Computed values

trigonal ordered Mg₀.₅Zn₀.₅Se (P3m1, #156) by PBE → directionally averaged hole effective mass (harmonic mean) 0.346 m_e, Hill shear modulus 19.64 GPa, modulus of elasticity (Hill average) 52.11 GPa, elastic modulus C11 77.77 GPa, elastic modulus C12 38.75 GPa